Computed values

compound; symmetry; theory; result
Li4BeP2; P-4m2; r²SCAN; electron effective mass m* 0.61 mₑ
PaRuSn; F-43m, #216; r²SCAN; atomic volume 23.4 Å³/atom